Calculations on Pt2In3 intermetallic (P-3m1) with revPBE yield a calculated bandgap of 0.00 eV.
With HSE06@PBE, we obtain for BaAl2HfO6 (P4/mmm) (at 7.5 GPa) a calculated bandgap of 3.86 eV.
Calculations on ordered Zr0.5Ti0.5Si0.5Ge0.5 (Pm) (pressure: 9 GPa) with GGA-PBE yield a calculated bandgap of 0.00 eV.
Calculations on HfSTe (P3m1) (ε_[11-20] = -2%, uniaxial) with PBE+D3(BJ) yield a calculated bandgap of 0.00 eV.
With r²SCAN, we obtain for barium copper iridium arsenide (BaCuIrAs2) (I-4m2) a calculated bandgap of 0.00 eV.
With HSE06@PBE, we obtain for Zr3N4 (I-43d) a calculated bandgap of 2.73 eV. Experimentally, Zr3N4 (cubic Th3P4 type, I-43d) has a band gap of 1.6 eV (direct; spectroscopy combined with theory, soft X-ray spectroscopy).
Calculations on vanadium molybdenum nitride (VMoN2) (P-6m2) with PW91 yield a calculated bandgap of 0.00 eV.
With HSEsol, we obtain for Y2SeTe2 (P-6m2) (in the unit cell of Y2STe2) a calculated bandgap of 1.22 eV.
With GGA-PBEsol, we obtain for Cs2PNO6 (Pm) ((100)-plane biaxial strain: +2%, cell clamped out of plane) a calculated bandgap of 2.99 eV.
Calculations on Ta5Ti2C6Si (R3m) with r²SCAN yield a calculated bandgap of 0.00 eV.
Calculations on Ge5Si3C2 (R3m) (-1.5% biaxial strain in the (0001) plane) with GGA-PBE yield a calculated bandgap of 0.00 eV.
Calculations on orthorhombic SiS2 (Ibam) (+0.8% biaxial strain in the (001) plane) with HSE06@PBE yield a calculated bandgap of 3.74 eV.
Calculations on GaAlN2 (P3m1) with vdW-DF2 yield a calculated bandgap of 2.96 eV.
Calculations on CdAl4O7 (C2/c) (-1.2% uniaxial strain along [100]) with AM05 yield a calculated bandgap of 3.12 eV.
Calculations on lead tin sulfide (PbSnS2) (R-3m) with RPBE (remark: doubtful: so small a gap may close between the k-points) yield a calculated bandgap of 0.09 eV. Experimentally, PbSnS2 (Pnma) has an optical gap of 1.05 eV.
Calculations on a nanosheet of gallium sulfide (GaS) (uniaxial ΔL/L0 = -0.8% along the in-plane direction orthogonal to a shortest lattice vector) with HSE06@PBE yield a calculated bandgap of 3.24 eV.